reaction CHC* → CH* + C* on Al-terminated D023-ZrAl3(110) by r2SCAN+rVV10//rev-vdW-DF2 (remark: not checked against measurements) -> Δ_rE for separately adsorbed species -0.19 eV
gaseous W(CO)4(py)⁺, doublet, cation of: tetracarbonyl(pyridine)tungsten by ωB97X-D3(BJ) -> max Hirshfeld ρ_spin on one CO ligand 0.19, Hirshfeld spin population on the pyridine ligand 0.02